When a (10-10)-oriented YPt2Sn surface (P63/mmc) (7.8 Å thick) is calculated with r2SCAN+rVV10+SOC (remark: doubtful: it includes the strain energy of another functional's geometry), the E_surf is 1.98 J m⁻². We ran LDA on a (100)-oriented BaSrBiF2 surface (I4mm) (4.1 Å thick) and found that its E_surf is 0.74 J m⁻². We ran SevenNet-0 (machine-learned potential) on a (001)-oriented Cr2Fe surface (Fmmm) (11.9 Å thick) and found that its E_surf is 2.07 J m⁻². We ran GAM on the (11-20) surface of CoNi3Cu3 (R3m) (6.2 Å film) (remark: doubtful: it includes the strain energy of another functional's geometry) and found that its E_surf is 2.04 J m⁻². We ran r2SCAN+SOC on a (001)-oriented RbSrCl3 surface (Pnma) (15.2 Å thick) (remark: doubtful: it includes the strain energy of another functional's geometry) and found that its E_surf is 0.29 J m⁻². When the (110) surface of TiTaNbIr (F-43m) (11.2 Å film) is calculated with r2SCAN, the E_surf is 2.53 J m⁻². When a (11-20)-oriented Ag3Cu2Al2 surface (R3m) (5.6 Å thick) is calculated with LDA (remark: doubtful: it includes the strain energy of another functional's geometry), the E_surf is 1.28 J m⁻². When a (111)-oriented Cu2P surface (Fm-3m) (15.6 Å thick) is calculated with TM (remark: doubtful: it includes the strain energy of another functional's geometry), the E_surf is 0.92 J m⁻². We ran PET-MAD-S 1.6 (machine-learned potential) on a (11-20)-oriented BaSrRhGe surface (R3m) (8.6 Å thick) and found that its E_surf is 0.62 J m⁻². We ran PET-OMAD-S (machine-learned potential) on the (101) surface of VAu3 (P4/nmm) (9.1 Å film) and found that its E_surf is 1.51 J m⁻². When a (100)-oriented Cu5Ge surface (C2/m) (11.4 Å thick) is calculated with LDA (remark: doubtful: it includes the strain energy of another functional's geometry), the E_surf is 1.71 J m⁻². When the (110) surface of Zr5Ti4Ir4 (I4/m) (7.5 Å film) is calculated with LDA (remark: doubtful: it includes the strain energy of another functional's geometry), the E_surf is 2.63 J m⁻². When a (11-20)-oriented W2RuIr4Cu surface (P3m1) (4.1 Å thick) is calculated with PBEsol, the E_surf is 3.26 J m⁻². We ran MACE-MPA-0 (machine-learned potential) on a (11-20)-oriented RbEuS2 surface (R-3m) (8.3 Å thick) and found that its E_surf is 0.53 J m⁻². When a (11-20)-oriented ScNbN2 surface (P63/mmc) (7.6 Å thick) is calculated with AM05 (remark: doubtful: it includes the strain energy of another functional's geometry), the E_surf is 3.25 J m⁻². We ran PBEsol on the (110) surface of Mg5Hf3 (P4/mmm) (4.4 Å film) and found that its E_surf is 1.17 J m⁻². When a (11-20)-oriented ZrTa3Al2C2 surface (P3m1) (6.2 Å thick) is calculated with r2SCAN+SOC (remark: doubtful: it includes the strain energy of another functional's geometry), the E_surf is 2.65 J m⁻². We ran r2SCAN on the (010) surface of Ca2ZnNAs (P21/m) (5.7 Å film) and found that its E_surf is 1.14 J m⁻². We ran PET-MAD-S 1.6 (machine-learned potential) on the (110) surface of Tl5Br4I (I4/mmm) (13.3 Å film) and found that its E_surf is 0.07 J m⁻². When the (11-20) surface of Hf4C2SiGe (P-6m2) (8.1 Å film) is calculated with rev-vdW-DF2 (remark: doubtful: it includes the strain energy of another functional's geometry), the E_surf is 2.50 J m⁻². We ran PET-MAD-S 1.6 (machine-learned potential) on a (110)-oriented NaTaN2 surface (I-42d) (7.5 Å thick) and found that its E_surf is 1.94 J m⁻². We ran PBEsol on a (110)-oriented Ti3Pd2 surface (P4/mmm) (8.0 Å thick) and found that its E_surf is 2.05 J m⁻². We ran vdW-DF3-opt1 on a (11-20)-oriented MgB surface (R-3m) (9.4 Å thick) (remark: doubtful: it includes the strain energy of another functional's geometry) and found that its E_surf is 1.69 J m⁻². We ran optB88-vdW on a (010)-oriented LaY5Bi6 surface (C2/m) (13.4 Å thick) (remark: doubtful: it includes the strain energy of another functional's geometry) and found that its E_surf is 1.08 J m⁻². When a (010)-oriented PtPd5 surface (C2/m) (16.5 Å thick) is calculated with r2SCAN, the E_surf is 1.79 J m⁻². When the (110) surface of BeO (F-43m) (5.4 Å film) is calculated with LAK (remark: doubtful: it includes the strain energy of another functional's geometry), the E_surf is 1.58 J m⁻². When a (010)-oriented Ti2Mo3Si4 surface (P21/c) (13.2 Å thick) is calculated with AM05 (remark: doubtful: it includes the strain energy of another functional's geometry), the E_surf is 2.50 J m⁻². We ran vdW-DF on a (100)-oriented IrCu surface (C2/m) (10.7 Å thick) (remark: doubtful: it includes the strain energy of another functional's geometry) and found that its E_surf is 1.73 J m⁻². When the (110) surface of WCr (Pm-3m) (6.4 Å film) is calculated with HSE06 (remark: doubtful: it includes the strain energy of another functional's geometry), the E_surf is 4.00 J m⁻². When a (100)-oriented YPt5Al2 surface (I4/mmm) (4.1 Å thick) is calculated with PBEsol, the E_surf is 1.83 J m⁻². When a (100)-oriented YCuBC surface (P4/nmm) (3.5 Å thick) is calculated with r2SCAN, the E_surf is 1.91 J m⁻². When a (100)-oriented Pt5In surface (C2/m) (9.2 Å thick) is calculated with r2SCAN+SOC (remark: doubtful: it includes the strain energy of another functional's geometry), the E_surf is 1.43 J m⁻².